Within HSE06, without spin-orbit coupling, KLiO (space group P4/nmm) (wavelength: 193, thickness: 1000, diameter: 30, bias: 2, gap: HSE06, bands: semilocal) is found to have a calculated band gap in the photodiode of 4.49 eV. Within HSE06, with r²SCAN's spin-orbit correction, Cs$_2$Rb$_2$PdTe$_2$Cl$_2$ (space group Cmmm) (wavelength: 450, thickness: 1000, diameter: 30, bias: 2, gap: HSE06, bands: semilocal) is found to have a calculated band gap in the photodiode of 1.08 eV.